First-principles data

* fluorine-terminated m-HfO2(001) with a bridging F density of 7.6 nm⁻², surface Hf atom (bonded to 4 O and 2 F, and to F of the adsorbate; 1.0 Å below the adsorbate-free surface's top heavy atom) beside reacted MoF6 (split into F5Mo (on Hf and O) and F (on Hf)), surface coverage 0.95 nm⁻²: r²SCAN ΔSCF on r²SCAN+rVV10 geometries (remark: its lab check passed, but had no case like this; one of several forms of this termination; the surface is metastable, as it has a lower form; other products may be lower; less sure for a transition metal in a compound) Hf 4f7/2 BE shift from the substrate signal 0.16 eV, Hf 4f7/2 core-level shift excluding final-state screening, relative to the same line of the substrate -0.15 eV, Hf 4f7/2 final-state shift vs. the substrate line 0.31 eV